| Compound | Space group | Case | Functional | Remark | Hf 4f binding energy shift with respect to the pristine bulk [eV] |
|---|---|---|---|---|---|
| monoclinic hafnium oxide | P2_1/c, monoclinic | F_O–Ti_Hf pair, charge +1, on the O site with 3 Hf at 2.04 to 2.14 Å, atom: Hf with 6 O at 2.03 to 2.21 Å and 1 F at 2.18 Å, 2.2 Å from the defect | HSE06 ΔSCF on r²SCAN geometries | such values missed their lab check, which had only other elements; the frozen core may make Hf's shifts 10 to 20% too large | 0.54 |